First-principles data

The reaction OH(surface) + 1/2 Br2(g) → Br(surface) + 1/2 O2(g) + 1/2 H2(g) on hydroxylated m-HfO₂(001) [7.6 bridging OH nm⁻², 3.8 OH nm⁻² → Br] (1.05 nm² cell) was studied in RPBE//r²SCAN+rVV10 (remark: not checked against measurements), where its mean reaction energy (from zero up to this coverage) equals 1.86 eV. Within r²SCAN+rVV10, the reaction Br(g) → Br(surface) on initially bare Si(100), with buckled dimers (p(2×2)), after adsorbing 13.5 Br per nm² (1.18 nm² cell) (remark: this method missed its lab check on metals; a rebuilt layer, which a real surface needn't reach) is found to have a mean reaction energy (from zero up to this coverage) of -2.93 eV. The reaction HI(g) → I(surface) + 1/2 H2(g) on initially bare Al(110), after adsorbing 1.1 I per nm² (0.90 nm² cell) was studied in RPBE//r²SCAN+rVV10 (remark: r2SCAN+rVV10 missed its lab check), where its mean reaction energy (from zero up to this coverage) equals -1.26 eV. The reaction NH3(g) → N(surface) + 3/2 H2(g) on N adsorbed on clean Cu(110), coverage 1.4 nm⁻² (0.72 nm² cell) was studied in r²SCAN+rVV10 (remark: this method missed its lab check), where its mean reaction energy (from zero up to this coverage) equals 1.76 eV.